DFT results

(111)-oriented body-centered cubic niobium surface, film thickness 6.6 Å by GGA-PBE (remark: doubtful: it includes the strain energy of another functional's geometry) => surface formation energy 2.4 J m-2 [experiment: Nb (Im-3m): mean surface energy 2.1 J/m² (high temperature, printed temperature unit doubtful)]
Ge2N2O in Cmc21, (010) surface, 5.8 Å film by GGA-PBE => surface formation energy 1.4 J m-2
MgCd2ZnS4 in P3m1, (11-20) surface, 8.0 Å film by GGA-PBEsol => surface formation energy 0.4 J m-2
(110)-oriented zinc-blende magnesium selenide surface, film thickness 12.6 Å by PBE+D3(BJ)+SOC (remark: doubtful: it includes the strain energy of another functional's geometry) => surface formation energy 0.6 J m-2
Cd2PCl in P3m1, (11-20) surface, 8.6 Å film by SCAN (remark: doubtful: it includes the strain energy of another functional's geometry) => surface formation energy 0.2 J m-2
(010)-oriented Sc2In3AlN6 surface in C2/m, film thickness 9.6 Å by GGA-PBEsol => surface formation energy 1.9 J m-2
Sc2O3 in C2/m, (100) surface, 5.6 Å film by r²SCAN => surface formation energy 1.0 J m-2
(11-20)-oriented CuPt-ordered InGaSb2 surface, film thickness 9.1 Å by LDA (remark: doubtful: it includes the strain energy of another functional's geometry) => surface formation energy 0.6 J m-2
(11-20)-oriented delafossite copper gallium oxide surface, film thickness 5.9 Å by r2SCAN+D4 => surface formation energy 1.3 J m-2
HfTiMo2Si4 in C2/m, (100) surface, 12.5 Å film by PET-OMAD-S (machine-learned potential) => surface formation energy 2.4 J m-2
(110)-oriented zinc-blende indium phosphide surface, film thickness 4.2 Å by GGA-PBE => surface formation energy 0.5 J m-2 [experiment: surface energy 0.86 J/m² (single crystal, (110) face, indentation bend fracture)]
SnSe2 (tin diselenide) in I-42d, (110)-oriented surface, film thickness 8.2 Å by PET-OMat-S (machine-learned potential) => surface formation energy 0.4 J m-2
(100)-oriented Ga3Al2Sb5 surface in Imm2, film thickness 4.3 Å by GGA-PBE (remark: doubtful: it includes the strain energy of another functional's geometry) => surface formation energy 0.4 J m-2
(11-20)-oriented Li2F surface in P-3m1, film thickness 5.8 Å by GGA-PBEsol => surface formation energy 0.6 J m-2
(11-20)-oriented Pb2SSe surface in R-3m, film thickness 6.5 Å by LDA (remark: doubtful: it includes the strain energy of another functional's geometry) => surface formation energy 0.8 J m-2
(100)-oriented MgZn4S5 surface in Imm2, film thickness 5.7 Å by r²SCAN => surface formation energy 0.6 J m-2
(11-20)-oriented TiMoN2 surface in P-6m2, film thickness 8.5 Å by GGA-PBE (remark: doubtful: it includes the strain energy of another functional's geometry) => surface formation energy 2.7 J m-2
MoP (molybdenum phosphide) in P-6m2, (11-20)-oriented surface, film thickness 8.0 Å by GGA-PBEsol => surface formation energy 2.7 J m-2
(110)-oriented NiIn4 surface in Ccce, film thickness 5.4 Å by PET-OMat-S (machine-learned potential) => surface formation energy 0.4 J m-2
MgSiO3 (magnesium metasilicate) in C2/m, (100)-oriented surface, film thickness 5.2 Å by MACE-MPA-0 (machine-learned potential) => surface formation energy 0.8 J m-2
(100)-oriented GaAl2P2N surface in Imm2, film thickness 5.4 Å by PET-OMAD-S (machine-learned potential) => surface formation energy 1.1 J m-2
(100)-oriented CoPdGe surface in P4/nmm, film thickness 3.6 Å by GGA-PBEsol => surface formation energy 1.7 J m-2
(100)-oriented BVS4 surface in I-4, film thickness 5.0 Å by GGA-PBE (remark: doubtful: it includes the strain energy of another functional's geometry) => surface formation energy -0.1 J m-2
(010)-oriented Ti2NbN3 surface in Immm, film thickness 8.6 Å by MACE-MPA-0 (machine-learned potential) => surface formation energy 1.2 J m-2
ZnSnO3 in C2/m, (100) surface, 19.0 Å film by GGA-PBE => surface formation energy 0.6 J m-2
CsCdBr3 (cesium cadmium bromide) in P6_3/mmc, (10-10)-oriented surface, film thickness 19.8 Å by r2SCAN+D4 (remark: doubtful: it includes the strain energy of another functional's geometry) => surface formation energy 0.1 J m-2
(11-20)-oriented ZnInAlO4 surface in R3m, film thickness 6.6 Å by GGA-PBE => surface formation energy 1.0 J m-2
rock-salt PbSe in Fm-3m, (001) surface, 18.5 Å film by GGA-PBE (remark: doubtful: it includes the strain energy of another functional's geometry) => surface formation energy 0.2 J m-2
LaNiBN in P4/nmm, (001) surface, 14.7 Å film by PET-OMat-S (machine-learned potential) => surface formation energy 0.7 J m-2
(100)-oriented HfTiB2 surface in Pmn2_1, film thickness 7.8 Å by GGA-PBE (remark: doubtful: it includes the strain energy of another functional's geometry) => surface formation energy 2.9 J m-2
(110)-oriented TiZrC2 surface in P4/mmm, film thickness 6.8 Å by PW91 (remark: doubtful: it includes the strain energy of another functional's geometry) => surface formation energy 1.6 J m-2
(001)-oriented rock-salt indium arsenide surface, film thickness 11.3 Å by GGA-PBEsol => surface formation energy 0.4 J m-2 [experiment: InAs (F-43m): surface energy 0.43 J/m² (single crystal, (110) face, indentation)]